formula, symmetry, case, method, remark, result
diamond cubic Si, -, "interstitial Ag (Ag_i), q = +1", GGA-PBEsol, -, on-site IFC of Ag (isotropic) 5.5 eV/Å²
cubic GaAs, -, "Ag atom occupying a Ga lattice site (AgGa), q = -2", GGA-PBEsol, -, on-site IFC of Ag (isotropic) 6.7 eV/Å²
4H-SiC, P63mc, "Ag on C's site, 4H polytype, hexagonal (h) C site, charge +3", HSE, "from a small supercell, whose images affect the defect strongly", on-site force constant of Ag along the softest direction 11.0 eV/Å²; on-site force constant of Ag along the intermediate principal axis 11.0 eV/Å²; on-site force constant of Ag along the stiffest direction 14.2 eV/Å²